Computed values

r²SCAN predicts that CoPd2Te4 (C2/m) has a magnetic moment of 0.0 μB/atom.